1. 3C-SiC (space group F-43m), Fe on Si's site, charge +2, 2 unpaired electrons: HSE06 (remark: from a small supercell, whose images affect the defect strongly; one k-point may split these falsely by several percent) minimum principal value of the onsite force-constant tensor Φii of the iron atom 18.9 eV/Å², middle eigenvalue of the on-site force-constant matrix of Fe 18.9 eV/Å², largest eigenvalue of the on-site force-constant matrix of Fe 19.1 eV/Å²